Computed values

Calculations on AgTa2F12 in P-1 with r2SCAN+D4 (remark: the magnetic order is undecided) yield a largest atomic moment of 0.62 μB, a magnetisation of 0.05 T and a lead of parallel spins over the best other order of 0.0 meV per magnetic atom.